Computed values

| formula | space group | system | functional | refractive index at 589 nm including excitonic effects |
|---|---|---|---|---|
| Sn2ZnO2Cl2 | C2/m | - | HSE06+BSE | 2.439 |
| Ba3SrMg2Si4O14 | Cm | +3% uniaxial strain along [010] | HSE06+BSE | 1.750 |